| Formula | Space group | System | Theory | Remark | Result |
|---|---|---|---|---|---|
| diamond (carbon) | - | interstitial hydrogen, defect charge -1, carrier-phonon scattering not included | r2SCAN + T-matrix and Boltzmann transport | this method missed its lab check on dopants that give free carriers | threshold defect concentration (10% decrease in lattice thermal conductivity κ_lat, 300 K) 5.2e+18 cm⁻³; threshold defect concentration (50% decrease in lattice thermal conductivity κ_lat, 300 K) 7.9e+19 cm⁻³ |
| 4H-SiC | P63mc | interstitial H, 4H polytype, charge +1, no free-carrier scattering, averaged over directions | r2SCAN + T-matrix and Boltzmann transport | this method missed its lab check on dopants that give free carriers; the defect's scattering is probably a little low; rough, as an atom is too loosely held to be harmonic | threshold defect concentration (10% decrease in lattice thermal conductivity κ_lat, 300 K) 3.9e+18 cm⁻³; threshold defect concentration (50% decrease in lattice thermal conductivity κ_lat, 300 K) 1.4e+20 cm⁻³ |
| ZnInGaO4 | R3m | Ge on Ga's site, ordered model, charge +1, no free-carrier scattering, averaged over directions | PBEsol (partly with r2SCAN force constants) + T-matrix and Boltzmann transport | the same calculation in r2SCAN missed its lab check on dopants that give free carriers; the defect's scattering is probably a little low; the real, disordered material conducts heat much less well | threshold defect concentration (10% decrease in lattice thermal conductivity κ_lat, 300 K) 6.7e+20 cm⁻³ |
| monoclinic gallium sesquioxide | - | interstitial hydrogen, q = +1, w/o free-carrier scattering, directional avg. | HSE06 (partly with r2SCAN force constants) + T-matrix and Boltzmann transport | the same calculation in r2SCAN missed its lab check on dopants that give free carriers; the defect's scattering is probably a little low | threshold defect concentration (10% decrease in lattice thermal conductivity κ_lat, 300 K) 2.3e+20 cm⁻³ |
| sapphire (aluminum(III) oxide) | - | hydrogen dopant on an oxygen site, q = +1, w/o free-carrier scattering, directional avg. | r2SCAN + T-matrix and Boltzmann transport | this method missed its lab check on dopants that give free carriers; the defect's scattering is probably a little low | threshold defect concentration (10% decrease in lattice thermal conductivity κ_lat, 300 K) 1.1e+20 cm⁻³ |
| indium monophosphide | - | copper dopant on an indium site, defect charge -2, carrier-phonon scattering not included | r2SCAN + T-matrix and Boltzmann transport | this method missed its lab check on dopants that give free carriers; the defect's scattering is probably a little low; the change in the bonds probably reaches beyond the atoms calculated | threshold defect concentration (10% decrease in lattice thermal conductivity κ_lat, 300 K) 1.2e+19 cm⁻³; threshold defect concentration (50% decrease in lattice thermal conductivity κ_lat, 300 K) 1.9e+20 cm⁻³ |
| zinc monoxide | - | gold dopant on a zinc site, charge state -1, off-center Au, phonon-carrier scattering neglected, directionally averaged | PBEsol (partly with r2SCAN force constants) + T-matrix and Boltzmann transport | the same calculation in r2SCAN missed its lab check on dopants that give free carriers; the defect's scattering is probably a little low | threshold defect concentration (10% decrease in lattice thermal conductivity κ_lat, 300 K) 4.6e+18 cm⁻³; threshold defect concentration (50% decrease in lattice thermal conductivity κ_lat, 300 K) 9.4e+19 cm⁻³ |
| zinc-blende AlAs | F-43m | interstitial H, charge +1, no free-carrier scattering | PBEsol (partly with r2SCAN force constants) + T-matrix and Boltzmann transport | the same calculation in r2SCAN missed its lab check on dopants that give free carriers; the defect's scattering is probably a little low; rough, as an atom is too loosely held to be harmonic | threshold defect concentration (10% decrease in lattice thermal conductivity κ_lat, 300 K) 1.2e+18 cm⁻³; threshold defect concentration (50% decrease in lattice thermal conductivity κ_lat, 300 K) 3.1e+19 cm⁻³ |
| cubic boron monophosphide | - | interstitial aluminum, defect charge +3, carrier-phonon scattering not included | PBEsol (partly with r2SCAN force constants) + T-matrix and Boltzmann transport | the same calculation in r2SCAN missed its lab check on dopants that give free carriers; from a small supercell, whose images affect the defect strongly | threshold defect concentration (10% decrease in lattice thermal conductivity κ_lat, 300 K) 6.1e+18 cm⁻³; threshold defect concentration (50% decrease in lattice thermal conductivity κ_lat, 300 K) 9.3e+19 cm⁻³ |
| wurtzite AlN | P63mc | interstitial Mo, neutral, averaged over directions | HSE06 (partly with r2SCAN force constants) + T-matrix and Boltzmann transport | the same calculation in r2SCAN missed its lab check; from a small supercell, whose images affect the defect strongly | threshold defect concentration (10% decrease in lattice thermal conductivity κ_lat, 300 K) 4e+18 cm⁻³; threshold defect concentration (50% decrease in lattice thermal conductivity κ_lat, 300 K) 4.7e+19 cm⁻³ |
| cubic boron nitride | - | indium dopant on a boron site, uncharged | r2SCAN + T-matrix and Boltzmann transport | this method missed its lab check | threshold defect concentration (10% decrease in lattice thermal conductivity κ_lat, 300 K) 2.8e+18 cm⁻³; threshold defect concentration (50% decrease in lattice thermal conductivity κ_lat, 300 K) 5e+19 cm⁻³ |
| MgO | Fm-3m | N on O's site, neutral, 1 unpaired electron | r2SCAN + T-matrix and Boltzmann transport | this method missed its lab check; leaves out scattering by the defect's spin or reorientation; the change in the bonds probably reaches beyond the atoms calculated | threshold defect concentration (10% decrease in lattice thermal conductivity κ_lat, 300 K) 4.5e+19 cm⁻³; threshold defect concentration (50% decrease in lattice thermal conductivity κ_lat, 300 K) 7.5e+20 cm⁻³ |